DFT results

Mn2FeAl3 in P4/mmm; DFT-r2SCAN (remark: doubtful: it includes the strain energy of another functional's geometry); formation energy -0.23 eV/atom